Computed values

Ta on Hf's site in HfGeO4 (I41/a) was studied in the study of a defect (r2SCAN, against HSE06's band edges), where its defect formation energy (DFE) with EF at the center of the band gap, under defect-favoring growth conditions equals 0.47 eV.